DFT results

compound & space group & method & V/N [Å3/atom] \\
\hline
Ge2 La1 Pd1 Zn1 & I-4m2, no. 119 & PET-OMAD-S (machine-learned potential) & 18.8 \\